[DFT (r2SCAN)] La2BiInO7 (space group Imma): lattice vibrational free energy at 50 K = 55 meV atom⁻¹, lattice vibrational free energy at 100 K = 53 meV atom⁻¹, lattice vibrational free energy at 200 K = 41 meV atom⁻¹, lattice vibrational free energy at 298 K = 21 meV atom⁻¹, lattice vibrational free energy at 600 K = -78 meV atom⁻¹, lattice vibrational free energy at 1000 K = -267 meV atom⁻¹
[DFT (r2SCAN)] NaYP2O7 (sodium yttrium pyrophosphate) (space group P2_1, No. 4) (remark: without LO-TO splitting): highest phonon wavenumber at q = 0 (without LO–TO splitting) = 1201 cm^-1
[DFT (r2SCAN)] ZrGeO4 (zirconium germanate) (space group I4_1/a, No. 88): valence band edge slope dE_v/dT at room temperature with fixed lattice parameters = 0.39 meV/K, fixed-lattice zero-point renormalisation of the valence band edge = 304 meV, electron–phonon renormalisation of the valence band maximum at room temperature with fixed lattice parameters = 363 meV
[r2SCAN+rVV10] ZnInGeAs3 (space group Cm), at 300 K: cubic anharmonic force as a percentage of the harmonic force at classical thermal displacements = 17, four-phonon percentage of the total scattering rate of heat-carrying phonons = 11, coherences' conductivity κC as a percentage of total lattice thermal conductivity = 1
[DFT (r2SCAN)] Al1 Dy3 Ni1 S7 (space group P6_3, No. 173), temperature: 300 K: phonon frequency below which 50% of the heat is carried = 36 cm^-1, phonon frequency below which 90% of the heat is carried = 82 cm^-1
[r2SCAN + SOC] Ba1 In2 (space group Imma, No. 74) (remark: The undoped crystal's own electrons and holes change the coefficient by 10 μV/K or more up to 10²¹ per cm³ at 300 K, up to 10²¹ at 600 K and up to 10²¹ at 900 K, and the second set's often at heavier doping and lower temperature too. Those values hang on the overlap, and on giving electrons and holes the same relaxation time. r2SCAN can close a real gap. HSE06 gives these bands no gap): Seebeck coefficient along a at zero doping and T = 300 K = -10 μV K⁻¹, Seebeck coefficient along a at zero doping and T = 600 K = -15 μV K⁻¹, Seebeck coefficient along a at zero doping and T = 900 K = -16 μV K⁻¹, intrinsic b-axis thermopower at room temperature = 6 μV K⁻¹, intrinsic b-axis thermopower at 600 K = 11 μV K⁻¹, intrinsic b-axis thermopower at 900 K = 13 μV K⁻¹
[DFT (r2SCAN)] Be2 Cu1 Ga1 S4 (space group I-42m, No. 121), temperature: 600 K: ω at 50% κph accumulation (100 nm grains) = 83 cm^-1, ω at 90% κph accumulation (100 nm grains) = 218 cm^-1
[DFT (r2SCAN)] Hf2 Pd1 Ru1 Sb2 (space group I-42d, No. 122): wavenumber ν̃ of the most intense IR line = 217 cm^-1, IR intensity of the most intense mode = 645 km/mol, total infrared intensity = 1940 km/mol, ωLO,max = 245 cm^-1
[r2SCAN + SOC] BiScO3 (bismuth scandate) (space group Pnma, No. 62), hole-type charge carriers: peak thermoelectric power factor per relaxation time at room temperature = 23 ×10¹⁰ W/(m K² s), peak thermoelectric power factor per relaxation time at 600 K = 39 ×10¹⁰ W/(m K² s), peak thermoelectric power factor per relaxation time at 900 K = 44 ×10¹⁰ W/(m K² s)
[DFT (r2SCAN)] pseudolyonsite (copper(II) orthovanadate): √⟨u²⟩ per Cartesian component for Cu at 0 K = 0.043 Å, √⟨u²⟩ per Cartesian component for V at 0 K = 0.038 Å, √⟨u²⟩ per Cartesian component for O at 0 K = 0.059 Å
[HSE06 + SOC] Ag1 Se3 Te1 (space group C2/m, No. 12): undoped conductivity σ divided by scattering time τ at room temperature = 0.091 ×10¹⁸ per Ω m s, undoped conductivity σ divided by scattering time τ at 600 K = 1.2 ×10¹⁸ per Ω m s, undoped conductivity σ divided by scattering time τ at 900 K = 3.5 ×10¹⁸ per Ω m s
[DFT (r2SCAN)] As1 Pd1 Sr1 (space group P6_3/mmc, No. 194): mean Sr on-site force constant = 58 N/m, mean Pd on-site force constant = 96 N/m, mean As on-site force constant = 111 N/m
[r2SCAN + SOC] Ba7In2Se6F8 (space group C2/m), electrons: absolute Seebeck coefficient S(T = 900 K) at doping level N = 1e+18 cm⁻³ = -565 μV K⁻¹, absolute Seebeck coefficient S(T = 900 K) at doping level N = 1e+19 cm⁻³ = -367 μV K⁻¹, absolute Seebeck coefficient S(T = 900 K) at doping level N = 1e+20 cm⁻³ = -175 μV K⁻¹
[r2SCAN+rVV10 and r2SCAN] HfSe3 (hafnium triselenide) (space group P2_1/m, No. 11): wavenumber ν̃ of the most intense IR line = 155 cm^-1, IR intensity of the most intense mode = 300 km/mol, total infrared intensity = 454 km/mol, ωLO,max = 294 cm^-1
[r2SCAN and r2SCAN+rVV10] Bi3 In1 S6 (space group Cmc2_1, No. 36): ωLO,max = 348 cm^-1
[DFT (r2SCAN)] N3 Sc2 Y1 (space group Immm, No. 71), temperature: 300 K: a-axis lattice thermal conductivity = 13 W/m·K, lattice thermal conductivity κl in the b direction = 11 W/m·K, lattice thermal conductivity along the c axis = 9.5 W/m·K
[r2SCAN + SOC] As3 Sb1 Si2 Zn2 (space group C2, No. 5) (remark: The undoped crystal's own electrons and holes change the coefficient by 10 μV/K or more up to 10¹⁸ per cm³ at 900 K, and the second set's often at heavier doping and lower temperature too. Those values hang on the gap, and on giving electrons and holes the same relaxation time. r2SCAN usually makes a gap too narrow. HSE06 gives these bands a gap of 1.29 eV): undoped conductivity σ divided by scattering time τ at 600 K = 0.00027 ×10¹⁸ per Ω m s, undoped conductivity σ divided by scattering time τ at 900 K = 0.014 ×10¹⁸ per Ω m s
[r2SCAN+rVV10] Hg2 Te3 Zn1 (space group Cc, No. 9): average frequency weighted by the Hg partial VDOS = 59 cm^-1, average frequency weighted by the Zn partial VDOS = 135 cm^-1, average frequency weighted by the Te partial VDOS = 112 cm^-1
[r2SCAN+rVV10] Ba1 S4 Sm2 (space group Pnma, No. 62), temperature: 600 K: v_median of heat carriers along the axis of largest κ = 1.9 km s⁻¹, median phonon lifetime (heat-carrying modes, κ_max direction) = 4.6 ps
[r2SCAN + SOC] F2 O1 Sb4 Sr8 (space group I4/mmm, No. 139): Seebeck coefficient S of the undoped material at 600 K = -188 μV K⁻¹, Seebeck coefficient S of the undoped material at 900 K = -137 μV K⁻¹
[r2SCAN+rVV10] BaCa3Se4 (space group P4/mmm): r.m.s. amplitude of thermal vibration of Ba along the c-axis at T = 298 K = 0.102 Å, 298 K rms displacement ⟨u_⊥c²⟩^(1/2) of barium atoms = 0.088 Å, r.m.s. amplitude of thermal vibration of Ca along the c-axis at T = 298 K = 0.099 Å, 298 K rms displacement ⟨u_⊥c²⟩^(1/2) of calcium atoms = 0.113 Å, r.m.s. amplitude of thermal vibration of Se along the c-axis at T = 298 K = 0.109 Å, 298 K rms displacement ⟨u_⊥c²⟩^(1/2) of selenium atoms = 0.102 Å
[DFT (r2SCAN)] β-Si3N4 (space group P63/m): ⟨ε_static⟩ = 7.7, average polar phonon energy = 122 meV, average phonon energy ⟨ħω⟩ = 78 meV [experiment: static permittivity 7.9 (ceramic, hot-pressed, at 10 GHz)]
[DFT (r2SCAN)] Al3 Pt5 (space group Pbam, No. 55): √⟨u²⟩ per Cartesian component for Pt at 0 K = 0.031 Å, √⟨u²⟩ per Cartesian component for Al at 0 K = 0.051 Å
[r2SCAN+rVV10] As2 Bi1 S4 (space group P1, No. 1): hull distance = 90 meV atom⁻¹, cohesive energy per atom = 3.18 eV per atom, crystallographic density Dx = 4.69 g/cm³, ΔHf (incl. SOC) = -0.139 eV per atom